Simulation summary

ScAlSe₃ (space group P6₃/mmc) was studied in DFT (PBEsol), where its formation energy equals -1.1 eV/atom. Within DFT (PBE), cubic pyrochlore Y₂Ge₂O₇ is found to have a formation energy of -2.6 eV/atom. Within MACE-MPA-0+D3(BJ) (machine-learned potential), Ca₂TiSnO₆ (space group Fm3̄m) is found to have a formation energy of -2.8 eV/atom. LiAlNi4Se8 (space group F-43m) was studied in DFT (r2SCAN), where its formation energy equals -0.5 eV/atom.